Task: estimate the r2SCAN+rVV10 result for interfacial Al in a coherent heterostructure of Cu(111) and two h-BN layers (preferred site, area per solute 0.66 nm², surface cell ratio 1:1, relative rotation 0°, residual BN strain 0.7% / 0.7%) (remark: an idealized interface, with no sites tried inside the BN).
Answer: distance from the Al solute to the nearest Cu atom 2.52 Å, distance from the Al solute to the nearest N atom 3.12 Å, distance from the Al solute to the nearest B atom 3.43 Å, Bader charge of the Al solute 1.48 e, Hirshfeld spin moment of the Al solute 0.00 μB and Al solute Voronoi volume 14.3 Å3

Q: What does r2SCAN on r2SCAN+rVV10 geometries give for a C atom (in C4H11OSi; bonded to 3 H and Si; one of 2 alike) of the adsorbed product of the step O-H* + SiMe3(OEt) → O-SiMe2(OEt)* + CH4 on amorphous SiO2 surface at a coverage of 4.1 OH per nm² (0.69 nm⁻² coverage) (remark: one small patch, and a learned potential made the glass; the surface is metastable, as it has a lower form; the product may have lower forms)?
A: The atoms-in-molecules (AIM) charge on C in the ground state is -0.76 e, the final-state partial charge on C from Bader analysis, including the charge of the core hole is -1.39 e, the screening electrons gained by the adsorbate with the core hole (Bader count, which overstates charge transfer) is 0.08 and the CLS_max − CLS_min for C 1s over like atoms (initial state) is 0.07 eV.

Q: What does r²SCAN give for interstitially incorporated K in amorphous Ta36Si14N50 (relaxed from the largest voids, site-averaged) (remark: a learned potential made the glass)?
A: The QTAIM charge of K at the saddle point of the hop with the smallest migration barrier is 0.70 e, the Bader volume of K at the saddle point of the lowest-barrier hop is 14.9 Å3, the local magnetic moment of K at the transition state of the lowest-barrier jump is 0.0 μB and the nearest-neighbor distance of K at the saddle point of the lowest-barrier hop is 2.38 Å.

Task: estimate the r2SCAN on r2SCAN+rVV10 geometries result for reacted hexafluoroacetylacetone (enol) (split into C5HF6O2 (on Al) and H (on O)) on bare (0001) surface of α-Al2O3 (0.73 nm⁻² coverage) (remark: other products may be lower).
Answer: E_vac(with adsorbate) − E_vac(without adsorbate) -0.12 eV

Task: estimate the PBEsol on r2SCAN geometries result for dissolved Mg in cobalt disilicide (Fm-3m, cubic) (rich conditions defined by equilibrium with the elemental solids or by vacancy formation energies falling to zero, other intermetallic or compound phases disregarded) (remark: the same calculation in r2SCAN missed its lab check; this route is in doubt).
Answer: activation energy for Si-vacancy-mediated diffusion at equilibrium under Co-rich conditions, referenced to the most stable site 3.17 eV and equilibrium activation energy Q for diffusion via Si vacancies in the Si-rich limit, measured from its lowest-energy site 4.34 eV

Task: estimate the harmonic transition-state theory on r2SCAN+rVV10//rev-vdW-DF2 result for the reaction O2* → 2 O* on Ru(0001) precovered with 2.5 acac per nm² (1.59 nm² cell, acac: acetylacetonate) (remark: the same calculation in rev-vdW-DF2 missed its lab check on clean surfaces' barriers; the barrier may be far too high, as the top wasn't joined to the reactant; any barrier to entering the layer is left out; no saddle, as the path falls straight to the products).
Answer: log10 of the reactive sticking probability at 300 °C, assuming no blocking by the layer 0.0

Task: estimate the HSE06-D3(BJ)//r2SCAN+rVV10 result for the reaction La(py)* + pyridine(g) → La(py)2* (py = pyridine) at a top La atom (originally bonded to 8 Cl) on (10-10) surface of LaCl3 (1.96 nm² surface cell) (remark: not checked against measurements; a state may be metastable).
Answer: reaction energy of ligand uptake -0.53 eV

Task: estimate the ωB97M-V//ωB97X-D3(BJ) result for the gas-phase dissociative ionization e⁻ + TaCl3(NMe2) → TaCl3 + NMe2⁺ + 2 e⁻ (remark: not checked against measurements; a ground state's spin is unsure; spin-contaminated; the ion is taken intact, though it has a lower isomer).
Answer: thermodynamic threshold energy at 0 K 12.52 eV

Q: What does transition-state theory on HSE06-D3(BJ)//r2SCAN+rVV10 give for the reaction Ru(tmm)(CO)3 → Ru(tmm)(CO)2* + CO (Ru(tmm)(CO)3 = tricarbonyl(trimethylenemethane)ruthenium) at a full inhibitor layer of bis(dimethylamino)dimethylsilane (bound by SiMe2(NMe2)2 + H* → SiC4H12N* + C2H7N; 2.3 per nm²), less one molecule per cell, on hydroxylated monoclinic ZrO2(-111), with 4.5 bridging OH per nm² (1.33 nm² cell, gas at 10 Pa) (remark: not checked against measurements; an unconfirmed saddle; with estimated vibrations)?
A: The activation energy of the reaction from the adsorbed state, from the local Arrhenius slope at 250 °C is 1.66 eV, the log10 of the forward rate constant from the adsorbed state (s⁻¹) at 250 °C is -2.9, the log10 of the rate constant of the reverse reaction in s⁻¹ at 250 °C is 8.1 and the log10 of the reaction probability at 250 °C is -10.4.

Q: What does r2SCAN+rVV10//rev-vdW-DF2 give for the elementary step Rh(CH3C(O)CHC(CH2)O)(ads) → Rh(ads) + CH3C(O)CHC(CH2)O(ads) on the Rh(211) surface (remark: this method puts whole depositions too far uphill; the slab's lower magnetic state isn't used)?
A: The reaction energy with each species adsorbed separately is 0.38 eV.

Task: estimate the transition-state theory on optB88-vdW//r2SCAN+rVV10 result for the reaction Hf(NMe2)4 → C8H23HfN4* + H* (by C-H scission; Hf(NMe2)4 = tetrakis(dimethylamido)hafnium) at a full inhibitor layer of pyrrole (bound by pyrrole → C4H4N* + ½ H2; 4.7 per nm²) on clean W(110) surface (at a gas pressure of 10 Pa, in a 1.48 nm² simulation cell) (remark: not checked against measurements; a product has no bond to the surface, and might desorb; an unconfirmed saddle; assumes that the H is carried off; with estimated vibrations).
Answer: log10(r_net / s⁻¹) per site at 150 °C, competing reactions neglected -15.2, log10(r_net / s⁻¹) per site at 250 °C, competing reactions neglected -13.6 and log10(r_net / s⁻¹) per site at 350 °C, competing reactions neglected -12.5

Task: estimate the B2GP-PLYP-D3(BJ)//ωB97X-D3(BJ) result for the gas-phase ion-pair formation e⁻ + SnMe3(tBu) → SnMe3⁻ + tBu⁺ + e⁻ (remark: not checked against measurements).
Answer: thermodynamic threshold energy at 0 K 7.76 eV

Task: estimate the PBEsol ΔSCF on r2SCAN+rVV10 geometries result for a C atom (bonded to H and 2 C; one of 4 alike) of intact adsorbed MgCp2 on clean Cu(111) surface (1.14 nm⁻² coverage) (remark: its lab check passed, but had no case like this; partly dissociated, with a bond stretched by over 18%; at best metastable, as a reacted form is lower).
Answer: C 1s binding energy (referenced to the Fermi level, calibrated to one measured line) 283.84 eV

Q: What does HSE06 on r2SCAN geometries give for a Ga atom (bonded to 4 O; 3.01 Å from the defect) at an O vacancy holding two H (charge 0; as two H on metals; the missing O was bonded to 2 Ga and 1 Zn; nearest metals Ga at 1.9 Å, Ga at 2.0 Å, Zn at 2.2 Å, Ga at 3.1 Å and Ga at 3.2 Å) in amorphous In-Ga-Zn oxide (In:Ga:Zn = 1:3:2) (remark: such values missed their lab check; a learned potential made the glass)?
A: The ⁷¹Ga quadrupole coupling C_Q (eQV_zz/h) is -19.3 MHz.

Q: What does r2SCAN+rVV10 + harmonic transition-state theory on rescaled r2SCAN geometries and vibrations give for interstitial F diffusion in TiAlN2 (I41/amd, tetragonal) (parallel to [001], the direction of highest diffusivity, in 1 bar HF + 1 bar H2, treated as a dilute solid solution with no compound phases, at equilibrium F replaces one N and pushes it off its site) (remark: not checked against measurements; reaching this path from the most stable site may cost more)?
A: The log10 permeability in atoms/(m·s) at 100 °C is -57.5, the log10 permeability in atoms/(m·s) at 400 °C is -24.0 and the log10 permeability in atoms/(m·s) at 800 °C is -8.5.

Task: estimate the r2SCAN on HSE06 geometries result for Fe on Ti's site in rutile TiO2 (P42/mnm) (charge -2, spin 2, about D2h symmetry).
Answer: total spin population on the Fe atoms 3.70 electrons, total spin population on the O atoms 0.30 electrons and total spin population on the Ti atoms 0.00 electrons

Task: estimate the HSE result for a defect pair of substitutional C on the Si site and a N vacancy defect in beta-silicon nitride (P63/m, hexagonal) (charge 0, spin 1/2, on the N site with 3 Si at a mean 1.73 Å, about Cs symmetry, nucleus: N with 1 C at 1.45 Å and 2 Si at 1.76 Å, 1.45 Å from the atom with the most spin).
Answer: ¹⁴N isotropic hyperfine coupling constant 20.4 MHz, ¹⁴N dipolar HFCC A_dip (A∥ = A_iso + 2A_dip) 4.35 MHz, atomic spin population (Voronoi partitioning) 0.088 electrons, l = 0 projected spin population in the atom's PAW sphere 0.007 electrons and p-orbital spin population in the atom's PAW sphere 0.040 electrons

Q: What does rev-vdW-DF2//r2SCAN+rVV10 give for the etch step (*Ge)(*GeH)2GeH + HF(g) + H2O(g) → (*Ge)(*GeH)GeHF + *GeH2 + H2O(g) (HF breaking the Ge-Ge chain bond, with H2O as the proton's relay) on Ge(110), with one H on each top Ge atom (1.36 nm² cell) (remark: r2SCAN+rVV10 missed its lab check on barriers; a lower path may exist)?
A: The E_a (from the adsorbed state) is 1.96 eV, the transition-state energy relative to the separated reactants is 1.31 eV and the backward activation energy E_a,b (adsorbed products as reference) is 0.97 eV.

Task: estimate the CCSD(T)//ωB97X-D3(BJ) result for gas-phase HfHF3 fragmenting into HfF3 and atomic hydrogen (remark: not checked against measurements).
Answer: BDE at 0 K 3.40 eV

Task: estimate the r2SCAN+rVV10 result for the reaction [I]* + HfCp(NMe2)3 → NMe2* + [I]Hf(C5H5)(NMe2)2 (HfCp(NMe2)3 = (cyclopentadienyl)tris(dimethylamido)hafnium) at a full inhibitor layer of iodoethane (bound by EtI → C2H5* + I*; 1.7 per nm²), less one molecule per cell, on a-HfO2 with a surface OH coverage of 6.7 per nm² (1.19 nm² supercell) (remark: not checked against measurements; one patch of a glass that a learned potential made).
Answer: transition-state energy relative to the separated reactants 0.31 eV and activation barrier relative to the adsorbed state 1.67 eV

Task: estimate the transition-state theory on RPBE//r2SCAN+rVV10 result for the reaction H* + H* → H2(g) (recombinative desorption) at the two atoms of one dimer (Si-H and Si-H) on otherwise clean Si0.75Ge0.25(001)-2×1 (2.41 nm² cell) (remark: r2SCAN+rVV10 missed its lab check on barriers; one random arrangement of the alloy).
Answer: base-10 logarithm of the barrier-crossing rate constant in s⁻¹ at 400 °C -3.2, base-10 logarithm of the barrier-crossing rate constant in s⁻¹ at 600 °C 0.6, base-10 logarithm of the barrier-crossing rate constant in s⁻¹ at 800 °C 3.0 and base-10 logarithm of the barrier-crossing rate constant in s⁻¹ at 1000 °C 4.7

Task: estimate the LAK ΔSCF on r2SCAN geometries result for a hydroxyl's O at an O vacancy holding two H (charge +2) in low-density non-crystalline InGaZnO4 (mass density 5.24 g/cm³) (remark: a learned potential made the glass; some sites include a lasting rearrangement of the glass).
Answer: intersite spread in the chemical shift of the O 1s photoelectron binding energy (1σ, 8 sites) 0.52 eV

Q: What does r2SCAN-D4//ωB97X-D3(BJ) give for dissociative ionization of gaseous VF3 into VF2 + F⁺ + 2 e⁻ by electron impact (remark: not checked against measurements)?
A: The thermodynamic threshold energy at 0 K is 22.90 eV.

Q: What does HSE give for substitutional N on the Si site in zinc-blende SiGe (F-43m, cubic) (an ordered alloy, charge 0, spin 1/2, about Td symmetry, nucleus: Ge with 4 Si at 2.40 to 2.41 Å, 8.05 Å from the atom with the most spin, mean of 12 alike) (remark: rough, as it's sensitive to the k-mesh; the isotropic part lacks core polarization)?
A: The ⁷³Ge hyperfine principal value A_1 (ordered by increasing magnitude) is -4.11 MHz, the ⁷³Ge principal hyperfine coupling constant of intermediate magnitude is -4.26 MHz and the principal component of A(⁷³Ge) with the largest absolute value is -4.48 MHz.